Computed values

HSE06 + spin-orbit coupling gives In0.125Ga0.875As/In0.375Ga0.625P on AlAs0.5625P0.4375(001) a conduction band offset of In0.375Ga0.625P with respect to In0.125Ga0.875As of 0.355 eV, a valence band offset of In0.125Ga0.875As with respect to In0.375Ga0.625P of 0.577 eV, a computed energy gap of In0.125Ga0.875As of 1.144 eV and a computed energy gap of In0.375Ga0.625P of 2.077 eV. r2SCAN+rVV10 with HSE06 band edges predicts that P63/mmc Pm(0001) on F-43m SiC(110) (remark: this method failed a lab check: a barrier's change between two metals on one substrate; 4f levels left out) has an electron Schottky barrier of 0.83 eV and a hole Schottky barrier of 1.40 eV. DFT (r2SCAN) gives gallium nitride covered by a-Ga0.5Si0.5O1.5N0.17 (remark: a learned potential made the glass) an insulator density of 3.264 g/cm3 and a high-frequency dielectric constant of the insulator of 2.624. DFT (r2SCAN) predicts that the interface between crystalline Ir3Pt and a-Al2O3, with 4.5 O/nm² at the interface (remark: a learned potential made the glass) has a metal work function after separation from the dielectric of 6.224 eV and an unrelaxed W_ad of 1.646 J m-2.